Calculated properties

| compound | symmetry | system | functional | result |
|---|---|---|---|---|
| Ti₃Ir₄Al | Pmma | 193Ir Mössbauer spectroscopy | r2SCAN | ⟨δ⟩ relative to Ir metal 0.91 mm/s |
| Sr7Nb6O21 | R-3 | - | r2SCAN | avg. Bader vol. (Sr) 16.2 Å^3; avg. Bader vol. (Nb) 9.3 Å^3; avg. Bader vol. (O) 13.5 Å^3 |
| MgSc2S3 | Pnma | - | r2SCAN | number of 3d electrons per scandium atom in filled states 2.0; number of 3p electrons per sulfur atom in filled states 5.0; centroid of the occupied S 3p PDOS (EF = 0) -5.64 eV |
| GdNi₇O₁₂ | Im3̄ | - | r²SCAN+U | D(EF) 0.16 per eV per atom |